First-principles data

| Crystal | Space group | Case | Method | Remark | Result |
|---|---|---|---|---|---|
| BeS | R3m, rhombohedral | V(Be), site 3a at 0 0 0.68, in the growth that favours it most | r2SCAN with HSE06 band edges | further charges may be stable | formation energy with Fermi level at valence band top (charge -1) 3.60 eV; formation energy with Fermi level at valence band top (charge -2) 5.45 eV |
| Sr₃Sc₂O₆ | I4/mmm, tetragonal | Oᵢ, in the growth that favours it most | r2SCAN with HSE06 band edges | further charges may be stable | formation energy with Fermi level at valence band top (charge 0) 0.92 eV; formation energy with Fermi level at valence band top (charge -2) 3.41 eV |
| Ba2Y(CO3)2F3 | Pbcn | Mg on Y's site, in the growth that favours it most | r2SCAN with HSE06 band edges | further charges may be stable | formation energy with Fermi level at valence band top (charge 0) 1.44 eV; formation energy with Fermi level at valence band top (charge -1) 3.55 eV |
| Cd₄BeS₅ | I4̄, tetragonal | Sᵢ, in the growth that favours it most | r2SCAN with HSE06 band edges | - | formation energy with Fermi level at valence band top (charge +2) 0.60 eV; formation energy with Fermi level at valence band top (charge +1) 1.04 eV; formation energy with Fermi level at valence band top (charge 0) 1.88 eV; formation energy with Fermi level at valence band top (charge -2) 7.16 eV |